| crystal | symmetry | case | functional | remark | ionization energy [eV] | experiment |
|---|---|---|---|---|---|---|
| ZnSi2O5 | Cccm | (010) surface | DFT-r2SCAN | - | 7.4 | - |
| Mg2HfTiN4 | R-3m | (01-18) surface | DFT-PBEsol | - | 4.2 | - |
| (111) Sr4Sb2Se surface | No. 55 | - | r²SCAN+rVV10 | - | 2.9 | - |
| (001) Ca5Hg6O11 surface | No. 63 | - | DFT-r2SCAN | - | 5.8 | - |
| (102) ZnBeS2 surface | No. 122 | - | r²SCAN+rVV10 | - | 6.6 | - |
| (01-12) CaHgO2 surface | No. 166 | - | DFT-r2SCAN | - | 5.4 | - |
| LiTl2CrF6 | R-3m | (01-12) surface | DFT-r2SCAN | - | 5.6 | - |
| (102) MgBeSe2 surface | No. 122 | - | DFT-r2SCAN | - | 6.3 | - |
| Pd2Al2O7 | C2/m | (100) surface | DFT-r2SCAN | - | 7.9 | - |
| Ca3Ag4I10 | C2/m | (001) surface | DFT-r2SCAN | - | 6.5 | - |
| Li2W4O8I3Br7 | P-1 | (100) surface | r²SCAN+rVV10 | - | 6.2 | - |
| (01-18) NaAgIn2Se4 surface | No. 166 | - | r²SCAN+rVV10 | - | 5.3 | - |
| (10-14) LuYN2 surface | No. 166 | - | DFT-r2SCAN | - | 3.3 | - |
| CdSiSb2 | I-42d | (110) surface | DFT-r2SCAN | - | 4.9 | - |
| (131) RbTlGa2Te3 surface | No. 10 | - | r²SCAN+rVV10 | - | 4.4 | - |
| (201) La2MgO4 surface | No. 55 | - | DFT-r2SCAN | - | 3.9 | - |
| (100) ordered Mg0.8Cd0.2S surface | No. 119 | - | DFT-r2SCAN | - | 6.3 | - |
| MgTe | R-3m | (01-15) surface | DFT-r2SCAN | - | 5.0 | - |
| (100) Bi2Ti2O7 surface | No. 76 | - | DFT-r2SCAN | - | 6.2 | - |
| (10-17) AgScO2 surface | No. 166 | - | DFT-r2SCAN | - | 5.0 | - |
| (001) AgHg2AlTe4 surface | No. 121 | - | r²SCAN+rVV10 | - | 5.3 | - |
| (010) CsPrZnSeS2 surface | No. 63 | - | r²SCAN+rVV10 | 4f levels left out | 3.3 | - |
| (010) SrGa2O4 surface | No. 11 | - | DFT-r2SCAN | - | 5.0 | - |
| (211) cubic BaTiO3 surface | No. 221 | - | DFT-r2SCAN | - | 6.2 | - |
| (112) ordered Mg0.5Cd0.5S surface | No. 115 | - | DFT-r2SCAN | - | 6.5 | - |
| (120) ordered Cd0.5Zn0.5O surface | No. 26 | - | DFT-r2SCAN | - | 5.5 | - |
| (0001) KPt2Se3 surface | No. 166 | - | r²SCAN+rVV10 | - | 3.6 | - |
| (0001) Cs2S surface | No. 164 | - | r²SCAN+rVV10 | - | 2.3 | - |
| alpha-SnO | P4/nmm | (001) surface | DFT-PBEsol | - | 4.3 | SnO (P4/nmm): ionisation energy = 4.65 eV (film, p-type, measured in air, photoelectron spectroscopy in air) |
| (01-12) ScInO3 surface | No. 148 | - | DFT-r2SCAN | - | 5.9 | - |
| (101) MgCd2As2 surface | No. 137 | - | r²SCAN+rVV10 | - | 4.4 | - |
| (001) Ag2CdGeS4 surface | No. 111 | - | DFT-r2SCAN | - | 5.2 | - |